First-principles data

| Crystal | Symmetry | Case | Method | Remark | Result |
|---|---|---|---|---|---|
| α-cristobalite SiO2(101) surface with 4.9 single silanol groups per nm² | - | band of the umbrella of CH3 bonded to C (mixed with the bend of CH bonded to two C and O; 5 modes per cell) at the reacting site after the step O-SiMe3* + [AlMe2(OiPr)]2 → O-Al2Me3(OiPr)2* + SiMe4 (earlier: SiMe3(NMe2) binds at O-H and loses NMe2 as HNMe2), in-plane cell area of 1.6 nm² | r2SCAN+rVV10 | such values missed their lab check in r2SCAN+rVV10; the product may have lower forms | harmonic wavenumber (intensity-weighted mean) 1396 cm-1 |
| wurtzite gallium nitride | P63mc | complex formed by magnesium at the gallium position and indium at the gallium position, charge -1, Cs symmetry, local vibrational mode: the highest of 3, in a phonon gap | PBEsol at r2SCAN's lattice | its lab check passed, but had no case like this | harmonic wavenumber 363 cm-1 |
| pristine amorphous InGaZnO4 | - | band of the Al-O stretch of O bonded to Al and three Zn (mixed with the motion of the slab's own bonds; one mode per cell) at the reacting site before the step AlMe2* → AlMe* + Me* (earlier: AlMe3 monomer dissociates at its bond to Me), in-plane cell area of 1.2 nm² | DFT-PBEsol | such values missed their lab check in r2SCAN+rVV10; one small patch, and a learned potential made the glass | harmonic wavenumber 656 cm-1 |
| bare Ru(0001) | - | band of the antisymmetric N-C stretch of CH3 bonded to N (mixed with the rock of CH3 bonded to N; the higher in wavenumber of 2 such; 4 modes per cell) at the reacting site after the step Hf(NMe2)4 → Hf(NMe2)3* + NMe2*, 1.0 nm² cell | rev-vdW-DF2 | such values missed their lab check in r2SCAN+rVV10; the product may have lower forms | harmonic wavenumber (intensity-weighted mean) 1141 cm-1 |